With r2SCAN molecular dynamics, we obtain for the recoil ejection of AlF from the surface of fluorinated α-Al₂O₃(11̄02) slab, 8.2 F nm⁻² terminal and 8.2 F nm⁻² bridging (kick along the outward normal to the group AlF as a whole with ligands that it shared with its neighbours, which has 5 Al-O and 2 F-Al bonds to the surface and whose Al lies 3.19 Å below the highest atom, 1.22 nm² cell at 0 K, one trajectory after a recoil of 21.16 eV, the departing fragment being the kicked atoms with any ligands that hung on them, less any that have broken away) a F_restore on the departing fragment, t = 59.94 fs of 2.61 eV/Å, a F_restore on the departing fragment, t = 72.04 fs of 1.29 eV/Å, a F_restore on the departing fragment, t = 87.09 fs of 3.46 eV/Å, a F_restore on the departing fragment, t = 105.87 fs of -7.61 eV/Å, a F_restore on the departing fragment, t = 122.83 fs of -2.89 eV/Å and a F_restore on the departing fragment, t = 140.15 fs of 5.67 eV/Å.